formula; symmetry; system; method; theoretical largest eigenvalue gap in the neighborhood of the Fermi level [eV]; theoretical occupied-unoccupied gap [eV]
Zr₃HfS₇Se; P3m1, No. 156; neutral missing Zr atom (site 1 of 3), 36 atoms/cell; PBE0-1/3; 2.503; 2.503
Al₃CuAs₂Se₂; P-4m2, No. 115; Sn dopant on an Al site (next to 2 As and 2 Se), 1/12 substitution; HSE06 hybrid DFT; 0.781; 0.000